First-principles data

When Ba_{i} migration in SrBa5O6 (C2/m) (ion charge: 2, path: the easiest) is calculated with r²SCAN on a learned potential's paths, the migration energy is 0.60 eV.